Calculated properties

Crystal; Space group; Case; Theory; Remark; Result
ScGaCO; No. 166; -; DFT (PBEsol); -; static dielectric constant κ 23.9
Cu2CdSnSe2Te2; No. 42; -; PBEsol+D3(BJ); -; electronic density of states near the Fermi level (within about 0.2 eV) 0.082 states/eV per atom
CdN6; No. 5; -; HSE06 hybrid DFT; -; calculated minimum direct band gap 4.158 eV
RbCaSbI6; No. 149; -; DFT (PBEsol); -; calculated minimum direct band gap 2.553 eV
NbTi2Mo3; No. 38; -; HSE06 hybrid DFT; -; E_f 0.00 eV per atom
Sb2Te2O7; No. 12; -; r2SCAN+rVV10; doubtful; electron effective mass m* 1.22 m0
HfTaCd; No. 129; -; MACE-MPA-0 (machine-learned potential); doubtful: it relaxed to a cell whose proportions differ from the given one's by over 8%; "G_Hill 31.64 GPa; aggregate Young's modulus Y (VRH) 84.66 GPa; C11 127.2 GPa; C12 71.00 GPa; C13 78.53 GPa; C33 88.41 GPa"
Sc2AlGaN4; No. 12; (001) plane strained biaxially by +2.4%; PET-OMAD-S (machine-learned potential); -; "E(ε) − E(0) 11.92 meV per atom; mean in-plane stress (negative in compression) 7.535 GPa"
TaAgAl; I4mm; -; rev-vdW-DF2; -; "electronic density of states near the Fermi level (within about 0.2 eV) 0.504 states/eV per atom; average electron speed at the Fermi level 4.007 10⁵ m/s"
Sc4NO3; No. 221; -; HSE06 hybrid DFT; -; incompressibility 203 GPa
Zr2TiGa; P4/mmm; -; SevenNet-l3i5 (machine-learned potential); -; "G_Hill 14.93 GPa; aggregate Young's modulus Y (VRH) 42.80 GPa; C11 130.1 GPa; C12 81.42 GPa; C13 104.3 GPa; C33 124.5 GPa"
NbAl2Mn3; No. 123; -; DFT (PBEsol); -; magnetization M 0.62 μB/atom